DFT results

crystal  system  functional  remark  Co 2p3/2 binding energy (referenced to the Fermi level, calibrated to one measured line) [eV]
bare Co(0001)  surface Co atom (bonded to 2 H and 9 Co; 0.1 Å above the adsorbate-free surface's top heavy atom) beside reacted AsH3 (split into As (on Co) and 3 × H (on Co)), coverage 1.19 per nm²  PBEsol ΔSCF on r2SCAN+rVV10 geometries  its lab check passed, but had no case like this; its calibration, in a metal, may not carry over; other products may be lower; about the mean of a spin-split line  778.23